DFT results

Calculations on the (110) surface of Ca2Ge3O8 (C2/m) (10.3 Å film) with rigid-ion Morse (force field) yield a surface energy of 1.30 J m⁻².
With r2SCAN meta-GGA, we obtain for the (010) surface plane of Ga₂Ag₅Ba (Immm) (11.3 Å film) a surface energy of 0.80 J m⁻².
Calculations on the (112̄0) surface plane of Al₂Ga₂NP₃ (P3m1) (7.3 Å film) with GGA-PBEsol yield a surface energy of 0.51 J m⁻².
Calculations on the (110) surface of RhCu4Zn5 (P4/mmm) (4.2 Å film) with BEEF-vdW (remark: doubtful: it includes the strain energy of another functional's geometry) yield a surface energy of 1.05 J m⁻².
With HSE06 hybrid DFT, we obtain for the (100) surface plane of NiRhLaP₂ (P4/nmm) (12.2 Å film) (remark: doubtful: it includes the strain energy of another functional's geometry) a surface energy of 1.07 J m⁻².
Calculations on the (010) surface plane of ordered AlP₀.₆As₀.₄ (Cm) (5.9 Å film) with mBEEF (remark: doubtful: it includes the strain energy of another functional's geometry) yield a surface energy of 0.97 J m⁻².
Calculations on the (010) surface plane of CaRbBrI₂ (P2₁/m) (4.6 Å film) with MACE-MPA-0 (machine-learned potential) yield a surface energy of 0.11 J m⁻².
With r2SCAN meta-GGA, we obtain for the (100) surface plane of VTiO₄ (I4₁md) (9.7 Å film) a surface energy of 0.59 J m⁻².
Calculations on the (112̄0) surface plane of C40 titanium disilicide (P6₂22) (8.6 Å film) with GGA-PBEsol yield a surface energy of 2.05 J m⁻².
Calculations on the (100) surface plane of Co₂Ge₃O₈ (C2/m) (9.5 Å film) with HSE06 hybrid DFT yield a surface energy of 0.58 J m⁻².
With PET-MAD-S 1.6 (machine-learned potential), we obtain for the (112̄0) surface plane of Ti₂MgC (R3̄m) (6.1 Å film) a surface energy of 2.32 J m⁻².
With PET-MAD-S 1.6 (machine-learned potential), we obtain for the (100) surface of Pd5Ag4 (I4/mmm) (4.2 Å film) a surface energy of 1.56 J m⁻².
Calculations on the (110) surface plane of zirconium germanate (ZrGeO₄) (I4₁/amd) (11.9 Å film) with r2SCAN meta-GGA yield a surface energy of 1.28 J m⁻².
Calculations on the (110) surface plane of AlIrFeNb (F4̄3m) (8.6 Å film) with r2SCAN+rVV10 (remark: doubtful: it includes the strain energy of another functional's geometry) yield a surface energy of 2.47 J m⁻².
Calculations on the (001) surface plane of tetragonal cesium perrhenate (I4₁/amd) (11.0 Å film) with r2SCAN meta-GGA yield a surface energy of 0.15 J m⁻².
Calculations on the (112̄0) surface plane of PtIr₃ (R3̄m) (8.2 Å film) with HSE03 (remark: doubtful: it includes the strain energy of another functional's geometry) yield a surface energy of 2.85 J m⁻².
Calculations on the (001) surface of TiPt2Zn2 (C2/m) (13.3 Å film) with HSE06 hybrid DFT (remark: doubtful: it includes the strain energy of another functional's geometry) yield a surface energy of 1.29 J m⁻².
With HISS+SOC, we obtain for the (100) surface of ZrNiCuSi2 (I-4m2) (7.4 Å film) (remark: doubtful: it includes the strain energy of another functional's geometry) a surface energy of 2.42 J m⁻².
Calculations on the (112̄0) surface plane of CeBaN₂ (P6₃/mmc) (9.1 Å film) with r2SCAN meta-GGA yield a surface energy of 0.86 J m⁻².
Calculations on the (001) surface plane of TlAg₂AsS₄ (I222) (12.1 Å film) with HSE06 hybrid DFT (remark: doubtful) yield a surface energy of 0.13 J m⁻².
With GGA-PBEsol, we obtain for the (010) surface plane of Ni₅Co (Cmmm) (10.4 Å film) a surface energy of 2.60 J m⁻².
With PET-MAD-S 1.6 (machine-learned potential), we obtain for the (110) surface plane of Al₂La₃Mg (P4/mmm) (10.6 Å film) a surface energy of 0.85 J m⁻².
Calculations on the (001) surface of WIr8 (I4/mmm) (7.7 Å film) with GGA-PBEsol yield a surface energy of 3.56 J m⁻².
Calculations on the (101̄0) surface plane of ScYN₂ (R3̄m) (3.8 Å film) with r2SCAN+SOC (remark: doubtful: it includes the strain energy of another functional's geometry) yield a surface energy of 2.00 J m⁻².